Simulation summary

Crystal	Symmetry	Theory	Result
KPt2S3	R-3m, no. 166	r²SCAN + spin-orbit coupling	valence spin splitting 0.00 meV; valence spin splitting coefficient α 0.00 eV Å; conduction spin splitting 0.00 meV; conduction spin splitting coefficient α 0.00 eV Å
Sr7Ag2Al6F34	C2/m, no. 12	r²SCAN + spin-orbit coupling	valence spin splitting 0.00 meV; valence spin splitting coefficient α 0.00 eV Å; conduction spin splitting 0.00 meV; conduction spin splitting coefficient α 0.00 eV Å
Ca5NbN5	Cm, no. 8	r²SCAN + spin-orbit coupling	valence spin splitting 0.00 meV; conduction spin splitting 0.00 meV
Pb2Nb2O3(SeO3)4	C2/c, no. 15	r²SCAN + spin-orbit coupling	valence spin splitting 0.00 meV; valence spin splitting coefficient α 0.00 eV Å; conduction spin splitting 0.00 meV; conduction spin splitting coefficient α 0.00 eV Å
C10H8Br2CdN2	C2/c	r²SCAN + spin-orbit coupling	valence spin splitting 0.00 meV; valence spin splitting coefficient α 0.00 eV Å; conduction spin splitting 0.00 meV; conduction spin splitting coefficient α 0.00 eV Å
Li2Pd3O4	Immm, no. 71	r²SCAN + spin-orbit coupling	valence spin splitting 0.00 meV; valence spin splitting coefficient α 0.00 eV Å; conduction spin splitting 0.00 meV; conduction spin splitting coefficient α 0.00 eV Å
RbAg2YCl6	R3, no. 146	r²SCAN + spin-orbit coupling	valence spin splitting 24 meV; conduction spin splitting 0.00 meV
C12H7FeNO3S3	P2_1, no. 4	r²SCAN + spin-orbit coupling	valence spin splitting 0.00 meV; conduction spin splitting 0.00 meV
Ba2Mg12Si7	P-3, no. 147	r²SCAN + spin-orbit coupling	valence spin splitting 0.00 meV; valence spin splitting coefficient α 0.00 eV Å; conduction spin splitting 0.00 meV; conduction spin splitting coefficient α 0.00 eV Å
MoO2(TeO3)	Cc, no. 9	r²SCAN + spin-orbit coupling	valence spin splitting 2 meV; valence spin splitting coefficient α 0.06 eV Å; conduction spin splitting 21 meV
LiHF2	R-3m, no. 166	r²SCAN + spin-orbit coupling	valence spin splitting 0.00 meV; valence spin splitting coefficient α 0.00 eV Å; conduction spin splitting 0.00 meV; conduction spin splitting coefficient α 0.00 eV Å
CuAsOSe	P2_1, no. 4	r²SCAN + spin-orbit coupling	valence spin splitting 18 meV; valence spin splitting coefficient α 0.24 eV Å; conduction spin splitting 22 meV
LiTaS3	C2/m, no. 12	r²SCAN + spin-orbit coupling	valence spin splitting 0.00 meV; valence spin splitting coefficient α 0.00 eV Å; conduction spin splitting 0.00 meV; conduction spin splitting coefficient α 0.00 eV Å
C12H12CrO6	R3, no. 146	r²SCAN + spin-orbit coupling	valence spin splitting 27 meV; conduction spin splitting 1 meV
C8H20I4N2Pb	P21/c	r²SCAN + spin-orbit coupling	valence spin splitting 0.00 meV; valence spin splitting coefficient α 0.00 eV Å; conduction spin splitting 0.00 meV; conduction spin splitting coefficient α 0.00 eV Å
NaUO2(BO3)	Pbcm, no. 57	r²SCAN + spin-orbit coupling	valence spin splitting 0.00 meV; valence spin splitting coefficient α 0.00 eV Å; conduction spin splitting 0.00 meV; conduction spin splitting coefficient α 0.00 eV Å
CsInSb	C2/m	r²SCAN + spin-orbit coupling	valence spin splitting 0.00 meV; valence spin splitting coefficient α 0.00 eV Å; conduction spin splitting 0.00 meV; conduction spin splitting coefficient α 0.00 eV Å
BiSbOS2	P4/nmm, no. 129	r²SCAN + spin-orbit coupling	valence spin splitting 0.00 meV; valence spin splitting coefficient α 0.00 eV Å; conduction spin splitting 0.00 meV; conduction spin splitting coefficient α 0.00 eV Å
Si	Imma, no. 74	r²SCAN + spin-orbit coupling	valence spin splitting 0.00 meV; valence spin splitting coefficient α 0.00 eV Å; conduction spin splitting 0.00 meV; conduction spin splitting coefficient α 0.00 eV Å
NaAg5Br6	C2/m, no. 12	r²SCAN + spin-orbit coupling	valence spin splitting 0.00 meV; valence spin splitting coefficient α 0.00 eV Å; conduction spin splitting 0.00 meV; conduction spin splitting coefficient α 0.00 eV Å
Bi2GeO5	Cm, no. 8	r²SCAN + spin-orbit coupling	valence spin splitting 19 meV; valence spin splitting coefficient α 0.20 eV Å; conduction spin splitting 390 meV; conduction spin splitting coefficient α 1.3 eV Å
BaPtH4	Immm, no. 71	r²SCAN + spin-orbit coupling	valence spin splitting 0.00 meV; valence spin splitting coefficient α 0.00 eV Å; conduction spin splitting 0.00 meV; conduction spin splitting coefficient α 0.00 eV Å
Mg2TiTa2N6	C2/m	r²SCAN + spin-orbit coupling	valence spin splitting 0.00 meV; valence spin splitting coefficient α 0.00 eV Å; conduction spin splitting 0.00 meV; conduction spin splitting coefficient α 0.00 eV Å
α-Sb2Te3	-	r²SCAN + spin-orbit coupling	valence spin splitting 0.00 meV; valence spin splitting coefficient α 0.00 eV Å; conduction spin splitting 0.00 meV; conduction spin splitting coefficient α 0.00 eV Å